Simulation summary

* α-cristobalite SiO2(101) with 4.9 single silanols per nm², C atom (bonded to 3 H and Al; one of 2 alike) of intact adsorbed AlHMe2, coverage 0.61 per nm²: PBEsol ΔSCF on r2SCAN+rVV10 geometries (remark: its lab check passed, but had no case like this) core-level C 1s binding energy (from the vacuum level of the adsorbate-free surface, calibrated to one measured line) 288.70 eV
* (10-10)-oriented β-Si3N4 with surface concentrations of 4.5 × 10¹⁴ NH2/cm² and 4.5 × 10¹⁴ NH/cm², C atom (in C6H18HfN3; bonded to 3 H and N; one of 6 alike) of the adsorbed product of the step N-H* + Hf(NMe2)4 → N-Hf(NMe2)3* + HNMe2, 0.76 nm⁻² coverage: HSE06 ΔSCF on r2SCAN+rVV10 geometries (remark: its lab check passed, but had no case like this; the product may have lower forms) core-level C 1s binding energy (from the vacuum level of the adsorbate-free surface, calibrated to one measured line) 289.47 eV